| Crystal | Space group | Case | Method | Remark | Result | observed |
|---|---|---|---|---|---|---|
| ordered Ge₀.₅Si₀.₅O₂ | #5 | - | vdW-DF-cx | doubtful | reciprocal of the direction-averaged inverse hole effective mass 3.323 m_0 | - |
| Hf5S6Se4 | P3m1 | +1% biaxial strain in the (0001) plane | PBE+D3(BJ) | - | strain energy 1.773 meV/atom; average in-plane normal stress (+ tensile, − compressive) 1.522 GPa | - |
| beta-germanium(IV) nitride | #176 | P63 before optimization | WC | doubtful: it includes the strain energy of another functional's geometry | ΔE relative to P63/m -0.03 meV/atom | - |
| NaYF₄ (sodium yttrium fluoride) | #166 | +0.5% [0001] uniaxial strain | DFT-HSE06 | - | computed direct band gap 8.832 eV | - |
| rock-salt PbSe | Fm-3m | - | DFT-PBE | - | ρ 7.942 g/cm^3; mean NN distance 3.104 Å; a-axis length 6.209 Å; average Pb-site bond length (6 nearest neighbors) 3.104 Å | density 8.1 g/cm³ (300 K), a = 6.147 Å (300 K) |
| CoCrBe₂ | #225 | - | DFT (LDA) | - | electronic density of states near the Fermi level (within about 0.2 eV) 0.982 states/eV per atom; mean carrier speed at the Fermi energy 3.138 10⁵ m/s; spin polarization near EF 45.30 %; highest spin moment of any atom 1.729 Bohr magnetons | - |
| ScBSF₄ | #216 | - | SevenNet-0 (machine-learned potential) | - | lowest zone-centre optic mode frequency (negative when imaginary) -113.0 1/cm | - |
| VBGe2 | P3m1 | - | DFT-PBEsol | - | computed band gap Eg 0.00 eV | - |
| ordered Ta₀.₅Nb₁.₅Se₃ | #6 | (001) biaxial strain, ε∥ = +2%, ε⊥ = 0 | DFT-PBEsol | - | mean NN distance 2.575 Å; minimum first-shell coordination distance d_min of Nb 2.517 Å; maximum first-shell Nb–neighbour separation r_max 2.980 Å | - |
| AlSc₃Y₂N₆ | #156 | - | SevenNet-l3i5 (machine-learned potential) | - | elastic tensor component C44 111.6 GPa; Poisson's ratio from the Hill-averaged bulk and shear moduli 0.257; polycrystalline P-wave velocity 8.133 km/s; polycrystalline transverse sound velocity 4.651 km/s; θD from elastic constants 670.1 K | - |
| BiPbAu₄ | #216 | ε_biax = -0.8% in the (001) plane | DFT-PBE | - | volume per atom 22.3 A^3/atom | - |
| AgRbO | #139 | - | HSE06@PBE | - | computed band gap Eg 2.98 eV | - |
| ordered In₀.₈Ga₀.₂As | #44 | shear strain of +2.25% between the [010] and [100] directions | DFT-PBEsol | - | strain energy 0.774 meV/atom; τ 0.422 GPa | - |
| HfSe₂ (hafnium diselenide) | - | free-standing 2D crystal | DFT-PBEsol | - | electron effective mass 0.30 m_0 | - |
| In₄PN₃ | #215 | - | GFN1-xTB (tight binding) | - | volume per atom 19.6 A^3/atom | - |
| ordered Mg₀.₂Zn₀.₈S | #119 | - | DFT-PBEsol | - | reciprocal of the direction-averaged inverse hole effective mass 0.401 m_0 | - |